Calculated properties

HSE06 hybrid DFT predicts that Rb2H4SeSI2 (space group Pmm2, no. 25) (remark: doubtful: it includes the strain energy of another functional's geometry) has an energy of mixing from RbH2SeI and RbH2SI in the Pmma structure of -0.220 meV/atom.